Calculated properties

When Cd6 S1 Se1 Te4 in P-3m1, No. 164 is calculated with vdW-DF2, the electronic DOS in a window of about ±0.4 eV centered on the Fermi energy is 0.428 states/eV per atom.